amorphous Ga2O3 (a-Ga2O3), Ga atom (neighbours O at 1.78, 1.85, 1.89, 1.91 and 2.32 Å; nearest metal Ga at 2.92 Å; 4.92 Å from the defect) at an O vacancy (charge +1; the missing O was bonded to 3 Ga; nearest metals Ga at 1.9 Å, Ga at 2.4 Å, Ga at 3.0 Å, Ga at 3.2 Å and Ga at 3.7 Å) by HSE06 on r2SCAN geometries (remark: a learned potential made the glass; this form is never the stable one in HSE06) => net s spin on the atom (in its PAW sphere) 0.001 electrons, net p spin on the atom (in its PAW sphere) 0.001 electrons, net d spin on the atom (in its PAW sphere) 0.001 electrons
non-crystalline Ga-Zn oxide of metal composition Ga:Zn = 1:1, Zn atom (neighbours O at 1.95, 1.99 and 2.05 Å; nearest metal Ga at 2.67 Å; 1.63 Å from the defect) with the most spin in its sphere at an O vacancy (charge +1; the missing O was bonded to 1 Ga and 2 Zn; nearest metals Ga at 1.6 Å, Zn at 1.6 Å, Zn at 2.5 Å, Ga at 3.3 Å and Ga at 3.3 Å) by r2SCAN meta-GGA (remark: a learned potential made the glass; this form is never the stable one in HSE06) => net s spin on the atom (in its PAW sphere) 0.083 electrons, net p spin on the atom (in its PAW sphere) 0.067 electrons, net d spin on the atom (in its PAW sphere) 0.002 electrons
amorphous In-Ga-Zn oxide (In:Ga:Zn = 1:4:1), Zn atom (neighbours O at 1.95, 1.97, 2.05 and 2.09 Å; nearest metal Ga at 3.21 Å; 3.27 Å from the defect) at an O vacancy (charge +1; the missing O was bonded to 3 Ga; nearest metals Ga at 1.8 Å, Ga at 2.4 Å, Ga at 2.8 Å, Ga at 2.9 Å and Ga at 3.1 Å) by HSE06 on r2SCAN geometries (remark: a learned potential made the glass; this form is never the stable one in HSE06) => net s spin on the atom (in its PAW sphere) 0.001 electrons, net p spin on the atom (in its PAW sphere) 0.001 electrons, net d spin on the atom (in its PAW sphere) 0.004 electrons
a-In–Ga–Zn–O with cation ratio In:Ga:Zn = 1:2:1, O atom (neighbours Ga at 1.86 Å (which has 4 O), Zn at 1.95 Å (3 O), In at 2.10 Å (5 O); 2.91 Å from the defect) at an O vacancy (charge +1; the missing O was bonded to 2 Ga and 1 Zn; nearest metals Ga at 1.9 Å, Zn at 1.9 Å, Ga at 1.9 Å, Ga at 3.1 Å and Ga at 3.3 Å) by HSE06 on r2SCAN geometries (remark: a learned potential made the glass; the structure isn't a minimum in HSE06; this form is never the stable one in HSE06) => net s spin on the atom (in its PAW sphere) 0.003 electrons, net p spin on the atom (in its PAW sphere) 0.029 electrons
non-crystalline In-Zn oxide of metal composition In:Zn = 1:3, Zn atom (neighbours O at 1.91, 1.92 and 2.00 Å; nearest metal Zn at 3.00 Å; 2.01 Å from the defect) at an O vacancy (charge +1; the missing O was bonded to 1 In and 3 Zn; nearest metals Zn at 1.9 Å, Zn at 2.0 Å, Zn at 2.4 Å, In at 2.6 Å and Zn at 3.1 Å) by r2SCAN meta-GGA (remark: a learned potential made the glass; it may ionize in a larger cell; this form is never the stable one in HSE06) => net s spin on the atom (in its PAW sphere) 0.029 electrons, net p spin on the atom (in its PAW sphere) 0.032 electrons, net d spin on the atom (in its PAW sphere) 0.007 electrons
amorphous InGaZnO4, O atom (neighbours Ga at 1.84 Å (which has 4 O), Zn at 2.06 Å (5 O), In at 2.10 Å (5 O); 3.33 Å from the defect) at an O vacancy (charge +1; the missing O was bonded to 3 In and 1 Zn; nearest metals Zn at 1.8 Å, In at 2.2 Å, In at 2.4 Å, In at 2.5 Å and Zn at 3.0 Å) by HSE06 on r2SCAN geometries (remark: a learned potential made the glass; this form is never the stable one in HSE06) => net s spin on the atom (in its PAW sphere) 0.004 electrons, net p spin on the atom (in its PAW sphere) 0.048 electrons
a-In–Ga–Zn–O with cation ratio In:Ga:Zn = 1:1:4, Zn atom (neighbours O at 1.99, 2.00, 2.07 and 2.16 Å; H at 1.87 Å; nearest metal Zn at 2.99 Å; 1.87 Å from the defect) at an O vacancy holding two H (charge +1; as two H on metals; the missing O was bonded to 2 In and 2 Zn; nearest metals Zn at 2.0 Å, In at 2.0 Å, Zn at 2.2 Å, In at 2.9 Å and Ga at 3.0 Å) by r2SCAN meta-GGA (remark: a learned potential made the glass; the structure isn't a minimum in HSE06; this form is never the stable one in HSE06) => net s spin on the atom (in its PAW sphere) -0.003 electrons, net p spin on the atom (in its PAW sphere) 0.009 electrons, net d spin on the atom (in its PAW sphere) 0.035 electrons
non-crystalline In-Ga oxide of metal composition In:Ga = 1:2, O atom (neighbours Ga at 1.88 Å (which has 4 O), In at 2.11 Å (5 O), In at 2.14 Å (5 O); 2.93 Å from the defect) at an O vacancy (charge +1; the missing O was bonded to 4 In; nearest metals In at 2.2 Å, In at 2.3 Å, In at 2.3 Å, Ga at 3.3 Å and Ga at 3.6 Å) by LAK on r2SCAN geometries (remark: a learned potential made the glass; it may ionize in a larger cell; this form is never the stable one in HSE06) => net s spin on the atom (in its PAW sphere) 0.010 electrons, net p spin on the atom (in its PAW sphere) 0.065 electrons
a-In–Ga–Zn–O with cation ratio In:Ga:Zn = 10:1:1, Zn atom (neighbours O at 2.00, 2.02, 2.03, 2.10 and 2.17 Å; H at 1.83 Å; nearest metal Ga at 2.75 Å; 1.83 Å from the defect) at interstitial H (charge 0; as H on metal; nearest metals Zn at 1.8 Å, In at 2.4 Å, Ga at 2.7 Å, In at 3.0 Å and Ga at 3.1 Å) by HSE06 on r2SCAN geometries (remark: a learned potential made the glass; this form is never the stable one in HSE06) => net s spin on the atom (in its PAW sphere) -0.005 electrons, net p spin on the atom (in its PAW sphere) 0.003 electrons, net d spin on the atom (in its PAW sphere) 0.042 electrons
a-In–Ga–Zn–O with cation ratio In:Ga:Zn = 1:3:6, O atom (neighbours Ga at 1.83 Å (which has 4 O), Zn at 1.93 Å (3 O), In at 2.07 Å (5 O); 3.49 Å from the defect) at an O vacancy holding one H (charge 0; as H on metal; the missing O was bonded to 1 In, 1 Ga and 2 Zn; nearest metals Zn at 1.7 Å, Zn at 1.9 Å, Ga at 2.2 Å, In at 2.3 Å and Zn at 2.8 Å) by LAK on r2SCAN geometries (remark: a learned potential made the glass; it may ionize in a larger cell; this form is never the stable one in HSE06) => net s spin on the atom (in its PAW sphere) 0.003 electrons, net p spin on the atom (in its PAW sphere) 0.032 electrons
non-crystalline In-Ga oxide of metal composition In:Ga = 2:1, In atom (neighbours O at 2.09, 2.10, 2.11, 2.17 and 2.21 Å; nearest metal Ga at 3.07 Å; 2.34 Å from the defect) at an O vacancy (charge +1; the missing O was bonded to 4 In; nearest metals In at 1.9 Å, In at 2.1 Å, In at 2.3 Å, In at 2.5 Å and Ga at 3.4 Å) by LAK on r2SCAN geometries (remark: a learned potential made the glass; it may ionize in a larger cell; this form is never the stable one in HSE06) => net s spin on the atom (in its PAW sphere) 0.008 electrons, net p spin on the atom (in its PAW sphere) 0.002 electrons, net d spin on the atom (in its PAW sphere) 0.004 electrons
non-crystalline Ga-Zn oxide of metal composition Ga:Zn = 5:1, Ga atom (neighbours O at 1.87, 1.88, 1.98, 1.99 and 2.01 Å; nearest metal Ga at 2.71 Å; 4.67 Å from the defect) at an O vacancy holding one H (charge 0; as H on metal; the missing O was bonded to 3 Ga and 1 Zn; nearest metals Ga at 1.6 Å, Ga at 1.9 Å, Ga at 2.3 Å, Zn at 2.7 Å and Ga at 3.4 Å) by r2SCAN meta-GGA (remark: a learned potential made the glass; this form is never the stable one in HSE06) => net s spin on the atom (in its PAW sphere) 0.001 electrons, net p spin on the atom (in its PAW sphere) 0.001 electrons, net d spin on the atom (in its PAW sphere) 0.000 electrons
non-crystalline In-Zn oxide of metal composition In:Zn = 5:1, H atom (neighbours Zn at 1.82 Å (which has 4 O), In at 2.11 Å (5 O), In at 2.16 Å (5 O), In at 2.38 Å (4 O); nearest O at 2.50 and 2.54 Å) at an O vacancy holding one H (charge 0; as H on metal; the missing O was bonded to 3 In and 1 Zn; nearest metals Zn at 2.1 Å, In at 2.1 Å, In at 2.2 Å, In at 2.4 Å and In at 3.4 Å) by r2SCAN meta-GGA (remark: a learned potential made the glass; it may ionize in a larger cell; this form is never the stable one in HSE06) => net s spin on the atom (in its PAW sphere) 0.007 electrons
a-In–Ga–Zn–O with cation ratio In:Ga:Zn = 1:1:2, In atom (neighbours O at 2.10, 2.11, 2.27 and 2.31 Å; nearest metal Zn at 3.11 Å; 1.95 Å from the defect) with the most spin in its sphere at an O vacancy (charge +1; the missing O was bonded to 2 In and 2 Zn; nearest metals In at 2.0 Å, Zn at 2.0 Å, In at 2.5 Å, Zn at 2.6 Å and Zn at 3.5 Å) by LAK on r2SCAN geometries (remark: a learned potential made the glass; this form is never the stable one in HSE06) => net s spin on the atom (in its PAW sphere) 0.160 electrons, net p spin on the atom (in its PAW sphere) 0.119 electrons, net d spin on the atom (in its PAW sphere) -0.005 electrons
non-crystalline Ga-Zn oxide of metal composition Ga:Zn = 2:1, Zn atom (neighbours O at 1.86, 1.86 and 1.92 Å; H at 1.68 Å; nearest metal Zn at 3.08 Å; 1.68 Å from the defect) at interstitial H (charge 0; as H on metal; nearest metals Zn at 1.7 Å, Zn at 2.8 Å, Ga at 3.2 Å, Ga at 3.3 Å and Ga at 3.4 Å) by LAK on r2SCAN geometries (remark: a learned potential made the glass; this form is never the stable one in HSE06) => net s spin on the atom (in its PAW sphere) -0.019 electrons, net p spin on the atom (in its PAW sphere) 0.029 electrons, net d spin on the atom (in its PAW sphere) 0.099 electrons
a-In–Ga–Zn–O with cation ratio In:Ga:Zn = 2:1:1, O atom (neighbours Ga at 1.91 Å (which has 4 O), Zn at 1.99 Å (4 O), Zn at 2.09 Å (4 O), In at 2.24 Å (5 O); 2.89 Å from the defect) at an O vacancy (charge +1; the missing O was bonded to 2 In and 2 Zn; nearest metals Zn at 2.2 Å, In at 2.2 Å, In at 2.3 Å, Zn at 2.5 Å and Zn at 3.5 Å) by LAK on r2SCAN geometries (remark: a learned potential made the glass; it may ionize in a larger cell; this form is never the stable one in HSE06) => net s spin on the atom (in its PAW sphere) 0.006 electrons, net p spin on the atom (in its PAW sphere) 0.034 electrons
a-In–Ga–Zn–O with cation ratio In:Ga:Zn = 4:1:1, In atom (neighbours O at 2.10, 2.16, 2.18, 2.21 and 2.48 Å; nearest metal Zn at 3.11 Å; 5.29 Å from the defect) at an O vacancy holding one H (charge 0; as H on metal; the missing O was bonded to 2 In, 1 Ga and 1 Zn; nearest metals Zn at 2.0 Å, In at 2.3 Å, In at 2.3 Å, Ga at 2.3 Å and Ga at 3.3 Å) by LAK on r2SCAN geometries (remark: a learned potential made the glass; it may ionize in a larger cell; this form is never the stable one in HSE06) => net s spin on the atom (in its PAW sphere) 0.034 electrons, net p spin on the atom (in its PAW sphere) 0.025 electrons, net d spin on the atom (in its PAW sphere) 0.008 electrons
a-In–Ga–Zn–O with cation ratio In:Ga:Zn = 2:1:3, O atom (neighbours Zn at 2.05 Å (which has 5 O), Zn at 2.08 Å (4 O), In at 2.16 Å (5 O), In at 2.16 Å (5 O); 3.47 Å from the defect) at an O vacancy (charge +1; the missing O was bonded to 2 In and 2 Zn; nearest metals In at 1.8 Å, Zn at 1.8 Å, Zn at 2.4 Å, In at 2.4 Å and Zn at 3.7 Å) by LAK on r2SCAN geometries (remark: a learned potential made the glass; it may ionize in a larger cell; this form is never the stable one in HSE06) => net s spin on the atom (in its PAW sphere) 0.005 electrons, net p spin on the atom (in its PAW sphere) 0.052 electrons
a-In–Ga–Zn–O with cation ratio In:Ga:Zn = 3:2:1, In atom (neighbours O at 2.13, 2.17, 2.25, 2.32 and 2.34 Å; nearest metal Ga at 3.08 Å; 2.16 Å from the defect) with the most spin in its sphere at an O vacancy (charge +1; the missing O was bonded to 1 In, 1 Ga and 1 Zn; nearest metals In at 2.2 Å, Ga at 2.5 Å, Zn at 2.6 Å, Zn at 2.7 Å and In at 3.4 Å) by r2SCAN meta-GGA (remark: a learned potential made the glass; it may ionize in a larger cell; this form is never the stable one in HSE06) => net s spin on the atom (in its PAW sphere) 0.108 electrons, net p spin on the atom (in its PAW sphere) 0.035 electrons, net d spin on the atom (in its PAW sphere) 0.001 electrons
a-In–Ga–Zn–O with cation ratio In:Ga:Zn = 2:3:1, In atom (neighbours O at 2.10, 2.14, 2.14, 2.19, 2.24 and 2.47 Å; nearest metal Zn at 3.01 Å; 4.21 Å from the defect) at an O vacancy (charge +1; the missing O was bonded to 1 In, 1 Ga and 1 Zn; nearest metals In at 1.9 Å, Zn at 2.3 Å, Ga at 2.6 Å, In at 3.0 Å and In at 3.2 Å) by r2SCAN meta-GGA (remark: a learned potential made the glass; this form is never the stable one in HSE06) => net s spin on the atom (in its PAW sphere) 0.003 electrons, net p spin on the atom (in its PAW sphere) 0.000 electrons, net d spin on the atom (in its PAW sphere) 0.000 electrons
amorphous In-Ga-Zn oxide (In:Ga:Zn = 5:1:6), In atom (neighbours O at 2.09, 2.14, 2.16, 2.22 and 2.24 Å; nearest metal In at 3.30 Å; 4.43 Å from the defect) at an O vacancy (charge +1; the missing O was bonded to 1 In, 1 Ga and 1 Zn; nearest metals Zn at 1.7 Å, Ga at 1.9 Å, In at 2.7 Å, Zn at 3.3 Å and Zn at 3.3 Å) by HSE06 on r2SCAN geometries (remark: a learned potential made the glass; it may ionize in a larger cell; this form is never the stable one in HSE06) => net s spin on the atom (in its PAW sphere) 0.003 electrons, net p spin on the atom (in its PAW sphere) 0.001 electrons, net d spin on the atom (in its PAW sphere) 0.000 electrons
a-In–Ga–Zn–O with cation ratio In:Ga:Zn = 1:3:2, In atom (neighbours O at 2.05, 2.11, 2.13 and 2.29 Å; nearest metal Ga at 2.90 Å; 4.99 Å from the defect) with the most spin in its sphere at an O vacancy (charge +1; the missing O was bonded to 2 Ga and 1 Zn; nearest metals Zn at 2.0 Å, Ga at 2.3 Å, Ga at 2.4 Å, Ga at 3.0 Å and In at 3.4 Å) by r2SCAN meta-GGA (remark: a learned potential made the glass; this form is never the stable one in HSE06) => net s spin on the atom (in its PAW sphere) 0.078 electrons, net p spin on the atom (in its PAW sphere) 0.044 electrons, net d spin on the atom (in its PAW sphere) 0.015 electrons
amorphous In-Ga-Zn oxide (In:Ga:Zn = 2:1:2), In atom (neighbours O at 2.10, 2.12, 2.17, 2.19 and 2.25 Å; nearest metal In at 3.24 Å; 2.22 Å from the defect) at an O vacancy (charge +1; the missing O was bonded to 2 In, 1 Ga and 1 Zn; nearest metals Zn at 1.9 Å, In at 2.2 Å, Ga at 2.4 Å, In at 2.6 Å and Zn at 3.1 Å) by LAK on r2SCAN geometries (remark: a learned potential made the glass; it may ionize in a larger cell; this form is never the stable one in HSE06) => net s spin on the atom (in its PAW sphere) 0.016 electrons, net p spin on the atom (in its PAW sphere) 0.006 electrons, net d spin on the atom (in its PAW sphere) 0.005 electrons
non-crystalline In-Zn oxide of metal composition In:Zn = 1:5, O atom (neighbours Zn at 1.97 Å (which has 4 O), Zn at 2.04 Å (4 O), In at 2.11 Å (5 O), Zn at 2.18 Å (4 O); H at 2.18 Å; 2.18 Å from the defect) at interstitial H (charge 0; as H on metal; nearest metals Zn at 1.6 Å, Zn at 1.8 Å, In at 2.7 Å, Zn at 2.9 Å and Zn at 2.9 Å) by r2SCAN meta-GGA (remark: a learned potential made the glass; the structure isn't a minimum in HSE06; this form is never the stable one in HSE06) => net s spin on the atom (in its PAW sphere) 0.006 electrons, net p spin on the atom (in its PAW sphere) 0.120 electrons
non-crystalline Ga-Zn oxide of metal composition Ga:Zn = 1:5, H atom (neighbours Ga at 1.57 Å (which has 3 O); nearest O at 2.62 and 2.78 Å) at an O vacancy holding one H (charge 0; as H on metal; the missing O was bonded to 1 Ga and 2 Zn; nearest metals Ga at 1.6 Å, Zn at 2.1 Å, Zn at 2.9 Å, Zn at 3.1 Å and Zn at 3.5 Å) by HSE06 on r2SCAN geometries (remark: a learned potential made the glass; this form is never the stable one in HSE06) => net s spin on the atom (in its PAW sphere) 0.004 electrons
non-crystalline In-Ga oxide of metal composition In:Ga = 1:1, O atom (neighbours Ga at 1.94 Å (which has 4 O), Ga at 2.04 Å (5 O), In at 2.05 Å (3 O); 3.24 Å from the defect) at an O vacancy holding one H (charge 0; as H on metal; the missing O was bonded to 3 Ga; nearest metals Ga at 1.8 Å, In at 2.0 Å, Ga at 2.7 Å, Ga at 3.3 Å and Ga at 3.4 Å) by r2SCAN meta-GGA (remark: a learned potential made the glass; this form is never the stable one in HSE06) => net s spin on the atom (in its PAW sphere) 0.002 electrons, net p spin on the atom (in its PAW sphere) 0.049 electrons